Computed values

Formula; System; Theory; Remark; Result
hydrogenated amorphous silicon nitride (SiN:H) with 20% H (modelled as Si44N62H26); reaction Si-N + HBr → Si-Br + H-N of one molecule with one Si-N bond, at one 1.74 Å bond picked for a low transition state, with the attacked Si bonded to 4 N, and the leaving N to 1 H and 2 Si at angles of 115° and 124° to the bond; rev-vdW-DF2 on r2SCAN+rVV10 geometries; "the same calculation in r2SCAN+rVV10 missed its lab check on reaction energies; the glass is a bond-switching model; the molecule falls apart with no barrier; the attacked bond doesn't fully break; includes a lasting rearrangement of the glass"; reaction energy (from the free gas and the empty glass, negative if favourable) -0.42 eV
2-atom W cluster on the Ti(0001) surface; lowest-energy 2D structure, lying flat; PBEsol; "includes a change of the slab's own moment; the program warned about an electronic state; the slab's magnetism may be an artefact"; "shortest W-W distance within the cluster 2.39 Å; shortest distance to a surface Ti atom 2.51 Å; net Hirshfeld spin moment on the cluster 0.0 μB; adhesion energy against the free cluster frozen in this shape (positive if bound) 10.30 eV"
single adsorbed Rh atom on Rh(111) surface-alloyed with Pt to 25% of the top layer; -; r2SCAN+rVV10; "this method missed its lab check on metal adatoms; functionals disagree on its spin; the slab's magnetism may be an artefact; the added element's arrangement is assumed"; adsorption energy from the free atom (negative if bound) -4.095 eV
the Σ85 (920)[001] symmetric tilt grain boundary in fcc Cu; -; r²SCAN; this method missed its lab check; "grain boundary energy 0.98 J/m²; excess volume per area 0.25 Å"
non-polar orthorhombic (Pbcn) HfO2 with N on 3.12% of the anion sites and compensating vacancies on 1.56% of the O sites; fully relaxed Hf32O61N2 supercell; HSE06 on r2SCAN+rVV10 geometries; not checked against measurements; "highest filled level relative to the polar Pca21 phase's (aligned at the anions) 0.14 eV; lowest empty level relative to the polar Pca21 phase's (aligned at the anions) -0.19 eV"
OH-terminated amorphous Ta2O5 (4.7 OH nm⁻²); reaction O-H* + MoOCl4 → O-MoOCl3* + HCl, 1.27 nm² periodic slab model; rev-vdW-DF2//r2SCAN+rVV10; "not checked against measurements; one patch of a glass that a learned potential made; other bonds change too; the slab has a lower form"; "reaction energy (from the separated reactants to the adsorbed products) -1.70 eV; reaction energy (from the separated reactants to the separated products) -1.26 eV; desorption energy of the gaseous product 0.45 eV"
bare, unpassivated (-111) surface of the monoclinic polymorph of HfO2; "C atom (in C4F5; bonded to 2 F and C, and to O of the surface) of reacted hexafluorobutadiene (split into C4F5 (on Hf and O) and F (on Hf)), surface coverage 0.76 nm⁻²"; HSE06 ΔSCF on r2SCAN+rVV10 geometries; "its lab check passed, but had no case like this; other products may be lower"; core-level C 1s binding energy (from the vacuum level of the adsorbate-free surface, calibrated to one measured line) 296.82 eV
amorphous Ga2O3 (a-Ga2O3); "O atom (bonded to 3 Ga; 2.99 Å from the defect) at an O vacancy holding one H (charge +1; as H on metal; the missing O was bonded to 3 Ga; nearest metals Ga at 1.8 Å, Ga at 1.8 Å, Ga at 2.6 Å, Ga at 3.1 Å and Ga at 3.4 Å)"; HSE06 on r2SCAN geometries; "such values missed their lab check; a learned potential made the glass"; quadrupole coupling C_Q of ¹⁷O 5.82 MHz